We ran r²SCAN + SOC on hexagonal close-packed ruthenium (remark: not checked against measurements) and found that its product ρλ of resistivity and mean free path (constant mean free path, along a) is 5.18 ×10⁻¹⁶ Ω m², its product ρλ of resistivity and mean free path (constant mean free path, along c) is 3.85 ×10⁻¹⁶ Ω m² and its product ρλ of resistivity and mean free path (constant mean free path, averaged over directions) is 4.64 ×10⁻¹⁶ Ω m².